compound  system  functional  remark  binding energy Eb of the ruthenium 3d5/2 level with respect to the Fermi energy after calibration to one experimental line [eV]  Ru 3d5/2 chemical shift referenced to the substrate's own Ru 3d5/2 line [eV]
Ru(0001) with one hcp-bound O atom per four top-layer Ru atoms (2×2 periodicity)  surface Ru atom (bonded to 9 Ru, and to O and C of the adsorbate; 1.2 Å below the adsorbate-free surface's top heavy atom; one of 2 alike) beside the adsorbed product of the step Ru(dmbd)(CO)3 → Ru(dmbd)(CO)2* + CO* (dmbd = 2,3-dimethylbutadiene), adsorption density 0.99 nm⁻²  RPBE ΔSCF on r²SCAN+rVV10 geometries  its lab check passed, but had no case like this; the product may have lower forms  279.79  -0.20